crystal  system  functional  remark  isotropic ⁹¹Zr hyperfine coupling a [MHz]
m-ZrO2  Ge(Zr)-Ta(Zr) pair, charge 0, spin 1/2, about C1 symmetry, nucleus: Zr with 7 O at 2.05 to 2.28 Å, 3.65 Å from the atom with the most spin  r2SCAN on HSE06 geometries  hardly checked against measurements for such a metal; this charge is never the stable one; the isotropic part is numerically unsure by about 3 MHz; the isotropic part lacks core polarization; in a test radical the isotropic part was over 25% off the all-electron value  -6.01